First-principles data

## C11b Cr₂Al
DFT (LDA) results
density of states within about 0.4 eV of the Fermi level: 0.749 states/eV per atom

## C15 TiCo₂ (space group Fd3̄m), Ga incorporated on the Ti sublattice (Ga(Ti)), 1 out of 8
DFT (r2SCAN) results
lattice constant a: 6.569 Å
mean distance from the doped site to its 16 nearest neighbours: 2.745 Å
change in volume per atom: -0.427 %

## Ti₃NbC₂N₂ (space group Pm), Sb incorporated on the Nb sublattice (Sb(Nb)) (next to 4 C and 2 N), 1 out of 4
DFT (r2SCAN) results
density of states within about 0.4 eV of the Fermi level: 0.359 states/eV per atom

## HfRh₆SiP₃ (space group P6̄), neutral vacant P site (Va(P)), 33-atom cell, μi = μi(pure element)
r²SCAN+SOC results
remark: doubtful: it includes the strain energy of another functional's geometry
formation energy: 3.11 eV

## Cr2TeO6 (space group P42/mnm), (001) surface, 18.3 Å film
DFT-PBEsol results
largest spin moment on one atom: 2.119 μB

## wurtsalt ZnZrN₂, (112̄0)-oriented surface, 8.2 Å thin film
hybrid DFT (HSE06) results
computed band gap: 3.21 eV

## MgCd₂Te₃ (space group P3m1), P incorporated on the Te sublattice (P(Te)) (site 5 of 6), 1 out of 18
DFT-PBEsol results
computed widest gap near the Fermi level: 1.033 eV
computed gap between filled and empty levels: 0.000 eV

## Au2Ag2In (space group R3m), neutral Au-on-Ag antisite (next to 9 Ag and 3 Au), 35-atom cell
AM05 results
density of states within about 0.4 eV of the Fermi level: 0.317 states/eV per atom